SnSi7 (P-4m2), -1.2% biaxial strain in the (001) plane
functional: HSE06
calculated band gap: 0.79 eV

NaCl-type barium oxide
functional: AFQMC
cohesive energy: 5.109 eV/atom
measured: cohesive energy 983 kJ/mol (298 K, standard enthalpy of atomisation)

GaZnCuTi (Pmmm)
functional: r2SCAN
electron-phonon coupling constant λ: 0.356
electrons' mean free path at 300 K: 5.800 nm

AlAu3 (R-3m)
functional: HSE12s
calculated band gap: 0.00 eV

CuHf4Sc (P4/mmm)
functional: r2SCAN
volume: 21.1 Å³ per atom

B20 RuGe (P213), -3% uniaxial strain along [001]
functional: PBEsol
energy relative to the unstrained cell: 6.960 meV/atom
uniaxial stress, positive in tension: -5.337 GPa

WO2 (Fm-3m), +1% biaxial strain in the (001) plane, other dimensions held
functional: PET-MAD-S 1.6 (machine-learned potential)
remark: without LO-TO splitting
top optical phonon: 522 cm⁻¹

InAl2PAs2 (I-4m2), at 2 GPa
functional: HSE06
calculated smallest direct gap: 2.098 eV

Sr2HgGe (Fm-3m)
functional: PBEsol
volume: 28.5 Å³ per atom

AuPt2Cd3 (P4/mmm)
functional: rev-vdW-DF2
calculated band gap: 0.00 eV

PbGe4 (R3m), in the unit cell of SnGe4
functional: r2SCAN
calculated band gap: 0.00 eV

Be4SeTe3 (P-4m2), at 4 GPa
functional: PET-OMAD-S (machine-learned potential)
volume: 19.6 Å³ per atom